Calculated properties

With RPBE at r2SCAN's lattice, we obtain for the Cl–vacancy complex (Cl_Te–V_Zn) in zinc telluride (ZnTe) (charge state -1, C_3v symmetry) a ⟨d(Cl–Zn)⟩ (defect Cl, 3 neighbors, 64-site cell, 1 k-point) of 2.576 angstrom.